Task: estimate the LDA result for an orthorhombic Bi2S2Se(0 1 0) slab (Immm) (5.5 Å slab).
Answer: computed Eg 1.18 eV

Q: What does optB88-vdW give for CaPtGe (P31m)?
A: The N(E) within ~0.4 eV of EF is 0.455 states/eV per atom.